DFT results

Q: What does HSE06 give for InGa3As4 (space group P-43m)?
A: The calculated band gap is 0.69 eV.
Experimentally, In0.25Ga0.75As (alloy, F-43m) has a band gap of 1.18 eV (film, strained on GaAs, optical measurement).

Q: What does revPBE give for a (010) slab of PtGe2 (platinum digermanide) (space group Pnnm) (film thickness 6.2 Å) (remark: doubtful: it includes the strain energy of another functional's geometry)?
A: The surface energy is 1.00 J/m2.